Simulation summary

When a Pb dopant on an In site in rhombohedral InLa3Ru (R3c, no. 161) (1 in 6) is calculated with HSEsol, the D(E) averaged from about 0.4 eV below to about 0.4 eV above E_F is 0.515 states/eV per atom.
We ran r2SCAN+D4+SOC on neutral Ga on the Cu site in tetragonal Cd2CuGaTe4 (I-42m, no. 121) (32-atom cell, from the pure elements) (remark: doubtful: it includes the strain energy of another functional's geometry) and found that its formation enthalpy is 1.23 eV.